{"compound": "Mo impurity at the Sigma 3 (112) symmetric tilt boundary about [1-10] in bcc W", "system": "W-site substitution at the loosest site, GB area per solute 0.74 nm²", "method": "r²SCAN", "remark": "this method missed its lab check", "energy of the segregated solute minus that of the solute on a substitutional site in bulk W [eV]": 0.00}